formula  space group  system  functional  remark  calculated energy band gap [eV]
Ir2LaMgGe2  P-3m1  (10-10) slab, 15.0 Å thick film  rMS-RPBEl  -  0.00
V2CSn MAX phase  -  (11-20) slab, 4.6 Å thick film  DFT-r2SCAN  -  0.00
Hg3BeTe3S  Pm  -  mBEEF  doubtful: the gap is so narrow that the bands may be crossed or inverted  0.05
ordered W0.75Mo0.25  I4/mmm  (100) slab, 4.5 Å thick film  HSE12s  -  0.00
GaNi2V  Fm-3m  (110) slab, 8.1 Å thick film  DFT-r2SCAN  -  0.00
Sr2IrZn  R3m  -  vdW-DF  -  0.00
AuPdPt2Mg4  R-3m  (10-10) slab, 6.5 Å thick film  r2SCAN+SOC  -  0.00
TiPo  P63/mmc  (10-10) slab, 9.7 Å thick film  r2SCAN+SOC  -  0.00
ZnSr2GeN  P21/m  (010) slab, 9.4 Å thick film  DFT-PBEsol  -  0.00
BaAs3  P21/c  -  rev-vdW-DF2  -  0.93
PbClI  P3m1  two-dimensional crystal, 4L  DFT (LDA)  -  2.05
SnAgSb  F-43m  -  HISS  doubtful: so small a gap may close between the k-points  0.07
ordered Ga0.6Al0.4P  Imm2  -  DFT-r2SCAN  -  1.89
Ni5Co  P2/m  -  DFT-PBEsol  -  0.00
ZrW2Te6  P-31m  -  DFT-HSE06  -  0.00
Nb4MoGe3  I4/mcm  -  v2-sregTM  -  0.00
RuNb4  R-3m  -  MS-PBEl  -  0.00
GaAl4PSb4  Imm2  (100) surface, 4.3 Å film  HISS  -  2.38
Zn2Au5W  Fmmm  -  TM  -  0.00
AlGaInP3  Cmc21  -  GAM  -  1.88
YLuO3  R-3  (0001) surface, 9.9 Å film  DFT-HSE06  -  3.53
Si3Ge5  Cm  -  DFT-PBEsol  -  0.16
HfNi2Ge2  I4/mmm  (100) slab, 3.8 Å thick film  DFT-HSE06  -  0.00
Mg8Bi  I4/mmm  (100) surface, 4.9 Å film  DFT-PBEsol  -  0.00
ordered Ta1.5Nb1.5Pt  R32  -  DFT-r2SCAN  -  0.00
Mn2FePt4Ni4  Immm  -  DFT-PBEsol  -  0.00
ZnHg2Cd2S5  I-4m2  (100) slab, 4.0 Å thick film  DFT-r2SCAN  -  1.97
InPtMg  F-43m  -  mBEEF  -  0.00
Ni2SnS3  P-3m1  -  DFT-r2SCAN  -  0.00
InPdBa  P-62m  -  HISS  -  0.00
Pd5Sc4Ca  P4/mmm  -  r2SCAN+D3(BJ)-ATM  -  0.00
NiNbAs  -  (100) slab, approximately 9 Å thick, with Ge on the outermost As sites  DFT-HSE06  -  0.00